DFT results

Q: What does r²SCAN+rVV10 give for Os(0001) on top of TiO2(100) (rutile type)?
A: The vertical distance across the interface is 1.79 Å.

Q: What does r²SCAN+rVV10 give for Re(0001) on top of rock salt-type KBr(110)?
A: The vertical distance across the interface is 2.71 Å.

Task: estimate the r²SCAN+rVV10 result for Pt(001) on top of B-type pentoxide-type Ta2O5(110).
Answer: vertical distance across the interface 2.13 Å

Q: What does r²SCAN+rVV10 give for Ta(110) on top of ζ-Fe2N-type W2C(111)?
A: The vertical distance across the interface is 1.72 Å.

Task: estimate the r²SCAN+rVV10 result for TiN(001) on top of SiO2(111) (α-cristobalite type).
Answer: vertical distance across the interface 2.04 Å

Task: estimate the r²SCAN+rVV10 result for Sn(100) on top of Sr-terminated orthorhombic perovskite-type SrZrO3(101).
Answer: vertical distance across the interface 2.81 Å

Q: What does r²SCAN+rVV10 give for Al(111) on top of Ti-terminated tetragonal perovskite-type PbTiO3(100)?
A: The vertical distance across the interface is 2.06 Å.

Task: estimate the r²SCAN+rVV10 result for Zr(0001) on top of fluorite-type BaF2(110).
Answer: vertical distance across the interface 2.38 Å

Task: estimate the r²SCAN+rVV10 result for Co(0001) on top of rhombohedral MoB2-type MoB2(01−12).
Answer: vertical distance across the interface 1.65 Å

Q: What does r²SCAN+rVV10 give for Cu3Au(111) on top of rutile-type ZnF2(100)?
A: The vertical distance across the interface is 1.98 Å.

Q: What does r²SCAN+rVV10 give for Cu(111) on top of spinel-type MgGa2O4(001)?
A: The vertical distance across the interface is 2.36 Å.

Q: What does r²SCAN+rVV10 give for Co(0001) on BaSO4(001) (baryte structure)?
A: The vertical distance across the interface is 2.25 Å.

Task: estimate the r²SCAN+rVV10 result for Co(0001) on top of rock salt-type TaC(001).
Answer: vertical distance across the interface 2.01 Å

Task: estimate the r²SCAN+rVV10 result for Ru(0001) on top of calcite-type MgCO3(10−14).
Answer: vertical distance across the interface 2.30 Å

Q: What does r²SCAN+rVV10 give for Rh(001) on top of rock salt-type LiF(001)?
A: The vertical distance across the interface is 2.70 Å.

Q: What does r²SCAN+rVV10 give for Os(0001) on top of scheelite-type HfGeO4(001)?
A: The vertical distance across the interface is 1.93 Å.